Simulation summary

grain boundary diffusion of Cd along the Σ5 (210)[001] symmetric tilt grain boundary in fcc Cu
functional: r2SCAN meta-GGA
remark: this method missed its lab check; may depend on the cell's width
E_seg relative to the most stable bulk Cu site (negative = bound): -0.85 eV